Simulation summary

Task: estimate the r2SCAN meta-GGA result for MgZnAl2 (I-4m2).
Answer: reflectance (λ = 450 nm) 86 %, reflectance (λ = 550 nm) 86 %, reflectance (λ = 633 nm) 83 % and reflectance (λ = 650 nm) 82 %